Calculated properties

Compound  Symmetry  System  Theory  Remark  Result
RuPtAl4  R-3m  (11-20) surface, 6.2 Å film  AM05  -  workfunction 4.1 eV
La2Zr2O7  Fd-3m  Te substituting for Zr, 1 in 8  HSE12  -  calculated largest E$_{g}$ near the Fermi energy 4.779 eV; calculated E$_{LUMO}$ − E$_{HOMO}$ 4.779 eV
Ag$_{2}$CuAl  P4mm  Zn-for-Al substitution, on 1 of 8 sublattice sites  r2SCAN meta-GGA  -  substitution energy E$_{sub}$ 0.2 eV
SiSb$_{2}$Te$_{4}$  R$\bar{3}$m  -  HSE06 hybrid DFT  -  electron band mass 0.09 m0
ZrTaNb$_{4}$W$_{2}$S$_{16}$  Amm2  -  rev-vdW-DF2  -  DOS within ~0.4 eV of E$_{F}$ 0.540 states/eV per atom; mixing enthalpy with respect to Pmm2 TaNb$_{2}$WS$_{8}$ and Pmm2 ZrNb$_{2}$WS$_{8}$ 1.630 meV atom⁻¹
ReB2-type RuB$_{2}$  -  (10$\bar{1}$0) slab, slab thickness = 5.0 Å  r2SCAN meta-GGA  doubtful  DOS within ~0.2 eV of E$_{F}$ 0.297 states/eV per atom
cubic MgO$_{2}$  -  Pt-for-Mg substitution, doped with 25% platinum  WC  -  total spin moment per cell 2.002 μ_B; largest local spin magnetic moment μ$_{spin}$ 0.205 μ_B
Fe$_{5}$Co$_{4}$Ni  P4/m  -  DFT (PBEsol)  -  aggregate shear-wave velocity V$_{S}$ 2.944 km s⁻¹; Debye temperature from elastic wave velocities 442.9 K
A15 Mo$_{3}$Sn  Pm$\bar{3}$n  La-for-Mo substitution, doped with 16.7% lanthanum  r2SCAN meta-GGA  -  mean dopant–neighbour distance over the 14 closest atoms 3.147 Å; ΔV$_{atom}$/V$_{atom}$ 13.62 %
Pt$_{3}$Te$_{2}$  R32  (10$\bar{1}$1) slab, slab thickness = 14.1 Å  SCAN+rVV10  -  DOS within ~0.2 eV of E$_{F}$ 0.406 states/eV per atom
BaMgSi  Pnma  (010) slab, slab thickness = 7.1 Å  HSE06 hybrid DFT  -  EA 2.9 eV
Sc$_{4}$PtAu$_{3}$  Pmmm  neutral vacant Au site (8-fold site), 32-atom supercell, elemental reference states  PET-OMAD-S (machine-learned potential)  -  formation energy 1.8 eV